DFT results

Compound, Space group, Case, Functional, Direction-averaged surface stress (tensile positive) [N/m]
tetragonal TmPd2Si2, I4/mmm, "(001) surface plane, a half layer of Tm termination above Si", r2SCAN meta-GGA, 0.8